harmonic transition-state theory on rev-vdW-DF2 gives the reaction SiH3N(CH3)2* → N(CH3)2* + SiH3* on Ru/Si-terminated CsCl-type RuSi(110) precovered with 4.1 N(CH3)2 per nm² (lateral cell area: 0.97 nm²) (remark: this method missed its lab check on clean surfaces' barriers; the surface itself rearranges; the layer rearranges into a higher form than its reference, and a lower one may exist; a pose with a barely broken bond is lower; an adsorbed state may be short-lived; the saddle has no imaginary mode on a rigid slab; may be too fast, as any rise to the separated fragments isn't counted; further bonds break past the saddle) a log10 of the forward rate constant in s⁻¹ (200 °C) of -6.9, a log10 of the forward rate constant in s⁻¹ (300 °C) of -3.7 and a log10 of the forward rate constant in s⁻¹ (400 °C) of -1.4.
harmonic transition-state theory on r²SCAN+rVV10//rev-vdW-DF2 predicts that the reaction Al(CH3)2Cl* → Al(CH3)2* + Cl* on Al/Ni-terminated NiAl(110) precovered with 8.5 CO per nm² (0.94 nm² cell) (remark: the same calculation in rev-vdW-DF2 missed its lab check on clean surfaces' barriers; the saddle has no imaginary mode on a rigid slab; may be too fast, as any rise to the separated fragments isn't counted) has a log10 of the forward rate constant in s⁻¹ (200 °C) of 8.4, a log10 of the forward rate constant in s⁻¹ (300 °C) of 9.2 and a log10 of the forward rate constant in s⁻¹ (400 °C) of 9.8.
harmonic transition-state theory on r²SCAN+rVV10//rev-vdW-DF2 predicts that the O-transfer step from adsorbed CHC(CF3)(O)O to the Ir(100) surface, CHC(CF3)(O)O* → CHC(CF3)O* + O* (remark: the same calculation in rev-vdW-DF2 missed its lab check on barriers; the barrier may be too low, as DFT didn't follow the whole path) has a log10 of the forward rate constant in s⁻¹ (200 °C) of 11.0, a log10 of the forward rate constant in s⁻¹ (300 °C) of 11.4, a log10 of the forward rate constant in s⁻¹ (400 °C) of 11.7 and a log10 of the backward rate constant in s⁻¹ (300 °C, per site at unit coverages) of 4.5.
harmonic transition-state theory on r²SCAN+rVV10//rev-vdW-DF2 predicts that the dissociation of adsorbed CH2N into adsorbed CH2 and N on Mo/Si-terminated tetragonal MoSi2(110) (remark: the same calculation in rev-vdW-DF2 missed its lab check on barriers) has a log10 of the forward rate constant in s⁻¹ (200 °C) of -0.2, a log10 of the forward rate constant in s⁻¹ (300 °C) of 2.2, a log10 of the forward rate constant in s⁻¹ (400 °C) of 3.9 and a log10 of the backward rate constant in s⁻¹ (300 °C, per site at unit coverages) of -4.4.
harmonic transition-state theory on r²SCAN+rVV10//rev-vdW-DF2 predicts that CH3CH2I* → C2H5* + I* on Ru(0001) at a DMBD precoverage of 1.3 nm⁻² (1.59 nm² cell, dmbd: 2,3-dimethylbutadiene) (remark: the same calculation in rev-vdW-DF2 missed its lab check on clean surfaces' barriers; further bonds break past the saddle) has a log10 of the forward rate constant in s⁻¹ (200 °C) of 11.6, a log10 of the forward rate constant in s⁻¹ (300 °C) of 11.8, a log10 of the forward rate constant in s⁻¹ (400 °C) of 12.0 and a log10 of the backward rate constant in s⁻¹ (300 °C, per site at unit coverages) of -2.9.
harmonic transition-state theory on optB88-vdW//rev-vdW-DF2 predicts that SiH(CH3)3* → SiH(CH3)2* + CH3* on N(CH3)2-precovered Mo(110) (4.5 N(CH3)2/nm²) (lateral cell area: 1.12 nm²) (remark: the same calculation in rev-vdW-DF2 missed its lab check on clean surfaces' barriers; the layer rearranges into a higher form than its reference, and a lower one may exist; the barrier may be too low, as DFT didn't follow the whole path; may be too fast, as any rise to the separated fragments isn't counted) has a log10 of the forward rate constant in s⁻¹ (200 °C) of -8.5, a log10 of the forward rate constant in s⁻¹ (300 °C) of -4.9, a log10 of the forward rate constant in s⁻¹ (400 °C) of -2.4 and a log10 of the reaction probability per collision from the gas (300 °C, if the layer doesn't block it) of -16.7.
harmonic transition-state theory on optB88-vdW//rev-vdW-DF2 predicts that the reaction N2H4* → 2 NH2* on Rh(211) precovered with 1.7 (Cp) per nm² (1.78 nm² cell) (remark: the same calculation in rev-vdW-DF2 missed its lab check on clean surfaces' barriers; the search may have missed a lower arrangement of the layer) has a log10 of the forward rate constant in s⁻¹ (200 °C) of 11.0, a log10 of the forward rate constant in s⁻¹ (300 °C) of 11.4, a log10 of the forward rate constant in s⁻¹ (400 °C) of 11.7 and a log10 of the backward rate constant in s⁻¹ (300 °C, per site at unit coverages) of -9.3.
harmonic transition-state theory on rev-vdW-DF2 gives bond scission in adsorbed CH2CO yielding CH2C* + O* on the Ni/Si termination of NiSi(010) (Miller indices for b < a < c) (remark: this method missed its lab check on barriers) a log10 of the forward rate constant in s⁻¹ (200 °C) of -2.1, a log10 of the forward rate constant in s⁻¹ (300 °C) of 0.6, a log10 of the forward rate constant in s⁻¹ (400 °C) of 2.5, a log10 of the backward rate constant in s⁻¹ (300 °C, per site at unit coverages) of -7.1 and a log10 of the reaction probability per collision from the gas (300 °C) of 0.0.
harmonic transition-state theory on r²SCAN+rVV10//rev-vdW-DF2 gives the reaction Cu(acac)* + H* → Cu* + Hacac* on Al/Cu-terminated η2-CuAl(001) (axes b < c < a) (Hacac: acetylacetone (enol), acac: acetylacetonate) (remark: the same calculation in rev-vdW-DF2 missed its lab check on barriers; the saddle is only one stage's, and another may be higher; DFT didn't follow the whole path) a log10 of the forward rate constant in s⁻¹ (200 °C, per site at unit coverages) of -3.4, a log10 of the forward rate constant in s⁻¹ (300 °C, per site at unit coverages) of -0.6, a log10 of the forward rate constant in s⁻¹ (400 °C, per site at unit coverages) of 1.4 and a log10 of the backward rate constant in s⁻¹ (300 °C, per site at unit coverages) of 4.5.
harmonic transition-state theory on r²SCAN+rVV10//rev-vdW-DF2 gives the reaction SiH3N(CH3)2* → SiH2N(CH3)2* + H* on Si-terminated NbSi2(10-12) precovered with 16.3 F per nm² (1.53 nm² cell) (remark: the same calculation in rev-vdW-DF2 missed its lab check on clean surfaces' barriers; the surface itself rearranges; it may split as it lands; the layer has a lower arrangement that the search missed; the layer rearranges into a higher form than its reference, and a lower one may exist; may include a further rebuilding of the surface; may be too fast, as any rise to the separated fragments isn't counted) a log10 of the forward rate constant in s⁻¹ (200 °C) of 3.8, a log10 of the forward rate constant in s⁻¹ (300 °C) of 5.2 and a log10 of the forward rate constant in s⁻¹ (400 °C) of 6.2.
harmonic transition-state theory on rev-vdW-DF2 predicts that SiC(CH3)(NCH3)2* → Me-amd* + Si* on the Ni(111) surface (Me-amd: N,N'-dimethylacetamidinate) (remark: this method missed its lab check on barriers; the saddle has no imaginary mode on a rigid slab) has a log10 of the forward rate constant in s⁻¹ (200 °C) of 12.1, a log10 of the forward rate constant in s⁻¹ (300 °C) of 12.2, a log10 of the forward rate constant in s⁻¹ (400 °C) of 12.3 and a log10 of the backward rate constant in s⁻¹ (300 °C, per site at unit coverages) of -2.5.
harmonic transition-state theory on rev-vdW-DF2 gives the fragmentation of the cyclic adsorbate C(CH2CH3)(SiI2)CHCHCHCH into ethyl-Cp and SiI2 adspecies on the cobalt/silicon-terminated (110) facet of CoSi2 (remark: this method missed its lab check on barriers) a log10 of the forward rate constant in s⁻¹ (200 °C) of 6.5, a log10 of the forward rate constant in s⁻¹ (300 °C) of 8.0 and a log10 of the forward rate constant in s⁻¹ (400 °C) of 9.0.
harmonic transition-state theory on optB88-vdW//rev-vdW-DF2 gives the reaction MoOI4* → MoI4* + O* on Si-terminated Mo5Si3(110) (remark: the same calculation in rev-vdW-DF2 missed its lab check on barriers; the barrier may be far too high, as the path may not begin at the reactant's lowest pose) a log10 of the forward rate constant in s⁻¹ (200 °C) of 4.9, a log10 of the forward rate constant in s⁻¹ (300 °C) of 6.3, a log10 of the forward rate constant in s⁻¹ (400 °C) of 7.2, a log10 of the backward rate constant in s⁻¹ (300 °C, per site at unit coverages) of 2.4 and a log10 of the reaction probability per collision from the gas (300 °C) of 0.0.
harmonic transition-state theory on r²SCAN+rVV10//rev-vdW-DF2 predicts that the reaction Zr(CH3CH(CH2)CH3)Cl3* → Zr(CH3C(CH2)CH3)Cl3* + H* on Al-terminated D023-ZrAl3(110) (remark: the same calculation in rev-vdW-DF2 missed its lab check on barriers; the barrier may be too low, as DFT didn't follow the whole path) has a log10 of the forward rate constant in s⁻¹ (200 °C) of 9.1, a log10 of the forward rate constant in s⁻¹ (300 °C) of 9.8, a log10 of the forward rate constant in s⁻¹ (400 °C) of 10.3 and a log10 of the backward rate constant in s⁻¹ (300 °C, per site at unit coverages) of 9.3.
harmonic transition-state theory on RPBE//rev-vdW-DF2 gives the reaction Al(CH3)2(Cp)* → Al(CH3)(Cp)* + CH3* on Al-terminated RuAl(100) (remark: an adsorbate's ring lies on the surface, and has nearly left its metal) a log10 of the forward rate constant in s⁻¹ (200 °C) of 4.9, a log10 of the forward rate constant in s⁻¹ (300 °C) of 6.4 and a log10 of the forward rate constant in s⁻¹ (400 °C) of 7.4.